Computed values

monoclinic ZrO₂ (P2₁/c, no. 14), defect pair of a N atom occupying an O lattice site and a F interstitial, charge -1, spin 1/2, on the O site with 3 Zr at a mean 2.09 Å, about C1 symmetry, nucleus: Zr with 6 O at 2.07 to 2.35 Å, 1 N at 2.13 Å and 1 F at 2.54 Å, 2.13 Å from the atom with the most spin / PBEsol on HSE06 geometries (remark: this charge is never the stable one; the isotropic part is numerically unsure by about 3 MHz; the isotropic part lacks core polarization) / isotropic ⁹¹Zr hyperfine coupling a: -3.99 MHz
Br/W(110) with 7.1 Br atoms nm⁻² adsorbed on the originally clean surface, cell area 0.85 nm² / r2SCAN+rVV10 (remark: this method missed its lab check on level shifts) / work function: 4.25 eV / change in work function from the unmodified surface: -0.68 eV
MoO₂(CH₃)I* → MoO₂I* + CH₃* on Mo(111) / r2SCAN+rVV10//rev-vdW-DF2 (remark: the same calculation in rev-vdW-DF2 missed its lab check) / activation barrier from the adsorbed reactant: 0.04 eV
polar Pca2₁ Hf₀.₅Zr₀.₅O₂ containing Ba on 3.12% of cation sites together with compensating O-site vacancies on 1.56% of O sites, (111) film under +1% biaxial strain, one quasirandom Zr₁₆Hf₁₅BaO₆₃ supercell, lowest of the unconstrained polarization-reversal paths found, 32 f.u. reversed / r2SCAN+rVV10 (remark: not checked against measurements; the saddle is unconfirmed) / switching barrier: 40.9 meV per formula unit
beta-Ga₂O₃, S atom occupying an O lattice site, threefold O site, two Ga_oct neighbors, charge +2, off-center S, free-carrier scattering neglected, 1e20 cm⁻³ defects, directional average / HSE06 (partly with r2SCAN force constants) + T-matrix and Boltzmann transport (remark: the same calculation in r2SCAN missed its lab check on dopants that give free carriers; the defect's scattering is probably a little low) / lattice thermal conductivity at 300 K (free paths limited by boundaries to 20 nm): 4.70 W/(m K) / lattice thermal conductivity at 300 K (free paths limited by boundaries to 100 nm): 7.15 W/(m K) / lattice thermal conductivity at 300 K (free paths limited by boundaries to 1000 nm): 10.7 W/(m K)
β-Si3N4(0001) with 6.0 OH and 6.0 NH per nm², surface O atom (bonded to Si, and to Hf of the adsorbate; 0.2 Å above the adsorbate-free surface's top heavy atom) beside reacted HfCp(NMe2)3 (turned into C11H24HfN3 (with H from the slab, on O)), coverage 0.67 per nm² / r2SCAN ΔSCF on r2SCAN+rVV10 geometries (remark: its lab check passed, but had no case like this; the surface is metastable, as it has a lower form; other products may be lower) / core-level O 1s binding energy (from the vacuum level of the adsorbate-free surface, calibrated to one measured line): 535.51 eV
w-AlN, defect pair of a C atom occupying a N lattice site and an O atom occupying a N lattice site, charge +1, spin 1/2, about C1 symmetry, nucleus: Al with 3 N at 1.87 to 1.91 Å and 1 C at 1.95 Å, 1.95 Å from the atom with the most spin / DD-PBE0 on HSE06 geometries (remark: the isotropic part lacks core polarization) / isotropic ²⁷Al hyperfine coupling a: -0.21 MHz / axial ²⁷Al hyperfine coupling b (A∥ = a + 2b): 7.32 MHz
a-InGaZnO₄ obtained at a quenching rate of 3 K ps⁻¹, O atom (bonded to 3 In and 1 Zn; 3.99 Å from the defect) at an O vacancy with one H 2.4 Å away (charge -1; as H on metal; the missing O was bonded to 2 Ga and 1 Zn; the metals nearest to the vacant site are Zn at 1.4 Å, Ga at 1.4 Å, Ga at 2.0 Å, Zn at 3.4 Å and Zn at 3.7 Å) / HSE06 on r2SCAN geometries (remark: such values missed their lab check; a learned potential made the glass; it may ionize in a larger cell; metals trap two of the electrons, and in HSE06 such forms are almost never as stable as charge +1) / quadrupole coupling C_Q of ¹⁷O: 1.94 MHz
initially bare Al(100), after adsorbing 3.1 I per nm², removal of one surface atom as AlI3(g), 1.27 nm² cell / r2SCAN+rVV10 (remark: not checked against measurements; a rebuilt layer, which a real surface needn't reach; an upper bound) / removal energy (at the easiest site found, with any ligands taken from the surface): 2.21 eV
α-Ga₂O₃ (R-3c) containing 2.6×10²¹ cm⁻³ substitutional Ce on Ga sites (6.25% site fraction), periodically doped with neutral impurities, r2SCAN cell parameters from before doping, excluding SOC / LAK on r2SCAN geometries (remark: the same calculation in HSE06 missed its lab check; dopant states pin the Fermi level, so the carrier count is an estimate) / optical effective mass (undoped host with as many electrons in rigid bands): 0.285 m_e / unscreened plasma energy (undoped host with as many electrons in rigid bands): 0.501 eV
insertion GeCl₄(g) + GeH₂(g) → GeH₂ClGeCl₃(g) / transition-state theory with Eckart tunneling on ωB97M-V//ωB97X-D3(BJ) (remark: this method missed its lab check on rates; overstated, as the saddle lies below the reactants; may be far slower at low pressure) / log10 of the rate constant in cm³ molecule⁻¹ s⁻¹ (100 °C, high-pressure limit): -13.4 / log10 of the rate constant in cm³ molecule⁻¹ s⁻¹ (200 °C, high-pressure limit): -13.4 / log10 of the rate constant in cm³ molecule⁻¹ s⁻¹ (300 °C, high-pressure limit): -13.4 / log10 of the rate constant in cm³ molecule⁻¹ s⁻¹ (400 °C, high-pressure limit): -13.4
amorphous 4:1:1 indium-gallium-zinc oxide, O atom (neighbours In at 2.10 Å (which has 6 O), In at 2.22 Å (6 O), In at 2.24 Å (6 O), In at 2.30 Å (5 O); 2.74 Å from the defect) at an O vacancy holding one H (charge -1; as H on metal; the missing O was bonded to 4 In; nearest metals In at 1.9 Å, In at 1.9 Å, In at 2.2 Å, In at 2.7 Å and In at 3.9 Å) / LAK on r2SCAN geometries (remark: such values missed their lab check; a learned potential made the glass; it may ionize in a larger cell; metals trap two of the electrons, and in HSE06 such forms are almost never as stable as charge +1) / quadrupole coupling C_Q of ¹⁷O: -2.82 MHz / field-gradient asymmetry η: 0.48